Computed values

We ran BLYP on the (110) surface of La2IrPd in P4/mmm (thickness t = 7.6 Å) and found that its vacuum work function is 2.04 eV. When Rh2CoCu2Al5 in Amm2 is calculated with DFT-r2SCAN (remark: doubtful), the G_VRH is 71.36 GPa, the Young's modulus E in the Hill approximation is 187.7 GPa, the Poisson's ratio (Hill) is 0.315, the speed of sound (longitudinal, polycrystalline) is 6.226 km/s, the transverse elastic wave velocity in the polycrystal is 3.236 km/s and the elastic Debye temperature θD is 460.5 K. We ran DFT-PBEsol on Hf2Nb3MoN6 in Amm2 and found that its atomic volume is 10.6 Å3/atom. We ran BEEF-vdW on LiIn2BiS2 in I-4m2 and found that its density of states within about 0.4 eV of the Fermi energy is 0.125 states/eV per atom. When Ni2Cu3Ag3Al2 in Pm is calculated with EAM (force field), the atomic volume is 14.5 Å3/atom. We ran DFT-r2SCAN on the neutral indium vacancy (VIn) (site 4 of 5) in ScIn5N6 in P3m1 (36-atom cell, chemical potentials of the pure elements) and found that its ΔEf is 6.39 eV. When SrPbCrReO6 in F-43m is calculated with DFT-PBEsol (remark: doubtful), the density of states within about 0.4 eV of the Fermi energy is 0.257 states/eV per atom, the spin polarization ratio near the Fermi energy is -64.74 % and the maximum spin magnetic moment on a single atom is 2.244 μB. When copper replacing manganese (CuMn) in TaMnB4 in P6/mmm (substitution level 1/8) is calculated with SOGGA (remark: doubtful: it includes the strain energy of another functional's geometry), the substitution energy E_sub is 2.22 eV. We ran MVS on the (11-20) surface of Ni3Ga2Al in P-3m1 (thickness t = 8.1 Å) and found that its vacuum work function is 4.84 eV. When the (10-11) surface of MgHfO3 in R-3 (thickness t = 4.4 Å) is calculated with DFT (LDA), the E_vac − E_VBM is 5.83 eV. We ran r²SCAN+SOC on the neutral platinum vacancy (VPt) (5-fold site) in Ca2Pt3PdSi4 in C222 (30-atom host supercell) and found that its density of states within about 0.4 eV of the Fermi energy is 0.411 states/eV per atom. When the (100) surface of CaCl2-type PtO2 (thickness t = 13.4 Å) is calculated with DFT-r2SCAN, the average distance from each atom to its closest neighbor is 1.993 Å, the distance between the top and bottom atomic planes of the slab is 13.12 Å and the minimum nearest-neighbour distance is 1.969 Å. When tin replacing indium (SnIn) (site 1 of 4) in In8P7As in Pmmm (substitution level 1/16) is calculated with DFT-HSE06, the density of states within about 0.4 eV of the Fermi energy is 0.366 states/eV per atom. We ran r²SCAN+D3(BJ) on a sheet of Hf3ZrSeTe7 in Cm (1 monolayer) and found that its average distance from each atom to its closest neighbor is 2.828 Å, its thickness d from the bottommost to the topmost atom is 3.618 Å, its a-axis length is 3.964 Å and its b is 13.70 Å. We ran DFT-r2SCAN on a (001) film of AuCuIn (thickness ≈ 14 Å, indices referred to the ordered cell) and found that its density of states within about 0.2 eV of the Fermi energy is 0.285 states/eV per atom. When HfMoO4 in I41/amd is calculated with DFT-HSE06, the maximum spin magnetic moment on a single atom is 1.456 μB. We ran PET-OMat-S (machine-learned potential) on La3CoAl3Si2 in P-62m (remark: without LO-TO splitting) and found that its highest-frequency Γ mode without LO–TO splitting is 294 cm-1. When Te substituting for Br in NbOCl2Br in C2 (1 in 6) is calculated with DFT-PBEsol, the theoretical highest occupied to lowest unoccupied eigenvalue gap is 0.277 eV. When Te substituting for Sb (site 3 of 3) in In8As3Sb5 in P-1 (20% Te) is calculated with DFT-r2SCAN, the density of states within about 0.4 eV of the Fermi energy is 0.461 states/eV per atom. When Cu3AgHf2P4 in Cm is calculated with DFT-r2SCAN, the density of states within about 0.4 eV of the Fermi energy is 0.126 states/eV per atom and the mixing energy relative to Cu2HfP2 and Ag2HfP2 in the P-3m1 structure is 37.31 meV/atom. When the neutral platinum vacancy (VPt) (site 1 of 4) in Sc2CrPt9 in P4/mmm (24-atom cell, chemical potentials of the pure elements) is calculated with MACE-MPA-0 (machine-learned potential), the ΔEf is 1.66 eV. When a neutral boron interstitial (B_i) in HfTiMo2N2 in Pm (24-atom host supercell) is calculated with optB88-vdW, the density of states within about 0.4 eV of the Fermi energy is 0.482 states/eV per atom. When a (100) film of CrRh8 (film thickness ~8 Å, {110}-oriented with respect to the parent cubic axes, Ir in place of the outermost Rh) is calculated with DFT (LDA), the density of states within about 0.2 eV of the Fermi energy is 1.266 states/eV per atom. When arsenic replacing oxygen (AsO) (next to 4 Cu) in Ag2Cu2O3 in Fddd (substitution level 1/12) is calculated with DFT-HSE06, the total magnetization of the cell is 3 μB and the maximum spin magnetic moment on a single atom is 0.672 μB. We ran SevenNet-0 (machine-learned potential) on a neutral oxygen interstitial (O_i) in Nb10Sn7 in P-31m (in the tin-rich limit, using a cell of 34 atoms) and found that its ΔEf is -3.02 eV. We ran DFT-HSE06 on the (101) surface of BaPbCl4 in P4/mmm (thickness t = 16.3 Å) and found that its theoretical band gap Eg is 4.28 eV. When nickel replacing copper (NiCu) in Cu2FeGeSe4 in Fmm2 (substitution level 1/8) is calculated with DFT-PBEsol, the a-axis length is 7.785 Å, the b is 7.801 Å, the c-axis lattice parameter is 10.97 Å, the mean distance between the dopant and its 4 nearest neighbours is 2.292 Å and the relative change in mean atomic volume is -0.725 %. We ran r²SCAN+SOC on the (010) surface of Pb2Cd2S3Te in Cm (10.2 Å film) (remark: doubtful: it includes the strain energy of another functional's geometry) and found that its surface energy γ is 0.31 J/m². We ran DFT-HSE06 on the (100) surface of CsVS3 in P-1 (thickness t = 10.3 Å) (remark: doubtful: this k-mesh is coarse for a metal) and found that its electron affinity (EA) is 4.39 eV. When the (100) surface of InGaTe3 in C2 (6.4 Å film) is calculated with MS1, the E_vac − E_VBM is 5.47 eV. We ran OFR2 on neutral gallium on the indium site (GaIn) (site 1 of 3) in In3GaAl4P8 in P3m1 (48-atom cell, chemical potentials of the pure elements) (remark: doubtful: it includes the strain energy of another functional's geometry) and found that its ΔEf is -0.39 eV. When C substituting for O (next to 2 Ga and 1 Ir) in IrGaO4 in I41md (6.25% C) is calculated with DFT-HSE06, the density of states within about 0.4 eV of the Fermi energy is 0.135 states/eV per atom.